Calculated properties

At the DFT-r2SCAN level, Zr2Pd2Sn (#127) shows a plasma frequency of 3.72 eV, a rms Fermi velocity of 4.41 ×10⁵ m/s, a resistivity times mean free path of 16.8 ×10⁻¹⁶ Ω m², a lowest plasma frequency of 2.83 eV, a highest plasma frequency of 5.06 eV and a resistivity times mean free path along best axis of 9.93 ×10⁻¹⁶ Ω m².

At the DFT-r2SCAN level, Zr2Ni3Al5 (#36) shows a plasma frequency of 3.10 eV, a rms Fermi velocity of 3.79 ×10⁵ m/s, a resistivity times mean free path of 20.3 ×10⁻¹⁶ Ω m², a lowest plasma frequency of 1.44 eV, a highest plasma frequency of 4.57 eV and a resistivity times mean free path along best axis of 9.77 ×10⁻¹⁶ Ω m².

At the DFT-r2SCAN level, ZrTa5C5 (#12) shows a mean Bader charge (Zr) of 1.98 e, a mean Bader charge (Ta) of 1.62 e and a mean Bader charge (C) of -2.02 e.

At the DFT-r2SCAN level, BeInAlSe4 (#82) shows a mean electron mass of 0.26 electron masses.